amorphous In-Zn-O with In:Zn = 2:1, O atom (bonded to 3 In; 2.88 Å from the defect) at interstitial H (charge -1; as a hydroxyl; nearest metals In at 2.5 Å, In at 2.8 Å, In at 2.8 Å, In at 3.1 Å and In at 3.4 Å) by LAK on r²SCAN geometries (remark: such values missed their lab check; a learned potential made the glass; metals trap two of the electrons, and in HSE06 such forms are almost never as stable as charge +1; includes a lasting rearrangement of the glass) → oxygen-17 quadrupolar coupling C_Q 4.78 MHz
amorphous InGaZnO4 (cooled at 3 K/ps), O atom (bonded to 1 In, 1 Ga and 1 Zn; 2.82 Å from the defect) at an O vacancy holding one H (charge +1; as H on metal; the missing O was bonded to 3 In; nearest metals In at 2.1 Å, In at 2.1 Å, In at 2.2 Å, Zn at 2.9 Å and Ga at 3.4 Å) by r2SCAN (remark: such values missed their lab check; a learned potential made the glass) → oxygen-17 quadrupolar coupling C_Q 5.30 MHz, asymmetry parameter of the nuclear quadrupole interaction 0.58
amorphous 5:1:3 indium-gallium-zinc oxide, O atom (bonded to 2 In, 1 Ga and 1 Zn; 2.85 Å from the defect) at an O vacancy holding one H (charge +1; as H on metal; the missing O was bonded to 3 In and 1 Ga; nearest metals Ga at 1.8 Å, In at 2.2 Å, In at 2.3 Å, In at 2.3 Å and In at 3.4 Å) by r2SCAN (remark: such values missed their lab check; a learned potential made the glass) → oxygen-17 quadrupolar coupling C_Q 2.65 MHz, asymmetry parameter of the nuclear quadrupole interaction 0.59
amorphous 3:1:1 indium-gallium-zinc oxide, O atom (bonded to 1 In, 1 Ga and 1 Zn at 1.80 to 2.17 Å), defect-free, melt-quenched sample 4 by HSE06 on r²SCAN geometries (remark: such values missed their lab check; a learned potential made the glass) → oxygen-17 quadrupolar coupling C_Q 4.95 MHz
glassy Ga2O3, O atom (bonded to 3 Ga; 2.56 Å from the defect) at an O vacancy holding one H (charge +1; as H on metal; the missing O was bonded to 3 Ga; nearest metals Ga at 1.7 Å, Ga at 2.5 Å, Ga at 2.6 Å, Ga at 3.6 Å and Ga at 3.6 Å) by HSE06 on r²SCAN geometries (remark: such values missed their lab check; a learned potential made the glass; includes a lasting rearrangement of the glass) → oxygen-17 quadrupolar coupling C_Q 5.93 MHz
amorphous In-Zn-O with In:Zn = 1:3, O atom (bonded to 4 Zn; 3.30 Å from the defect) at an O vacancy (charge 0; the missing O was bonded to 2 In and 1 Zn; nearest metals Zn at 1.6 Å, In at 1.9 Å, In at 2.3 Å, Zn at 2.7 Å and Zn at 3.1 Å) by r2SCAN (remark: such values missed their lab check; a learned potential made the glass; it may ionize in a larger cell) → oxygen-17 quadrupolar coupling C_Q -2.71 MHz, asymmetry parameter of the nuclear quadrupole interaction 0.49
amorphous 1:3:2 indium-gallium-zinc oxide, O atom (bonded to 3 Ga at 1.85 to 1.94 Å), defect-free, melt-quenched sample 5 by HSE06 on r²SCAN geometries (remark: such values missed their lab check; a learned potential made the glass) → oxygen-17 quadrupolar coupling C_Q 5.22 MHz
amorphous 3:2:1 indium-gallium-zinc oxide, O atom (bonded to 2 In and 2 Zn; to 3 In and 2 Zn without the defect; 3.13 Å from the defect) at interstitial H (charge -1; as a hydroxyl; nearest metals Ga at 2.3 Å, Zn at 2.5 Å, Ga at 2.6 Å, In at 2.8 Å and In at 2.8 Å) by HSE06 on r²SCAN geometries (remark: such values missed their lab check; a learned potential made the glass; metals trap two of the electrons, and in HSE06 such forms are almost never as stable as charge +1; includes a lasting rearrangement of the glass) → oxygen-17 quadrupolar coupling C_Q 2.20 MHz
amorphous 4:2:3 indium-gallium-zinc oxide, O atom (bonded to 2 In and 2 Zn; 2.86 Å from the defect) at an O vacancy holding one H (charge -1; as H on metal; the missing O was bonded to 2 In and 1 Ga; nearest metals In at 1.9 Å, In at 2.1 Å, Ga at 2.9 Å, In at 3.1 Å and Ga at 3.2 Å) by LAK on r²SCAN geometries (remark: such values missed their lab check; a learned potential made the glass; it may ionize in a larger cell; metals trap two of the electrons, and in HSE06 such forms are almost never as stable as charge +1; includes a lasting rearrangement of the glass) → oxygen-17 quadrupolar coupling C_Q -2.83 MHz
amorphous In-Ga-Zn oxide (In:Ga:Zn = 3:1:2), O atom (bonded to 4 In; 3.40 Å from the defect) at an O vacancy (charge 0; the missing O was bonded to 3 In; nearest metals In at 1.8 Å, In at 1.8 Å, In at 2.1 Å, Ga at 3.6 Å and Zn at 3.7 Å) by LAK on r²SCAN geometries (remark: such values missed their lab check; a learned potential made the glass) → oxygen-17 quadrupolar coupling C_Q 3.21 MHz
amorphous In-Zn oxide (In:Zn = 1:1), O atom (bonded to 1 In and 3 Zn; 3.32 Å from the defect) at interstitial H (charge +1; as a hydroxyl; nearest metals Zn at 2.2 Å, Zn at 2.3 Å, In at 2.4 Å, Zn at 2.8 Å and In at 2.9 Å) by HSE06 on r²SCAN geometries (remark: such values missed their lab check; a learned potential made the glass) → oxygen-17 quadrupolar coupling C_Q -1.79 MHz
amorphous In-Ga-O with In:Ga = 3:1, O atom (bonded to 4 In; to 3 In without the defect; 2.52 Å from the defect) at interstitial H (charge -1; as H on metal; nearest metals In at 1.9 Å, In at 2.0 Å, Ga at 3.0 Å, In at 3.1 Å and In at 3.4 Å) by LAK on r²SCAN geometries (remark: such values missed their lab check; a learned potential made the glass; usually not the lowest form at this charge; includes a lasting rearrangement of the glass; the sign means little, as η is near 1) → oxygen-17 quadrupolar coupling C_Q 3.03 MHz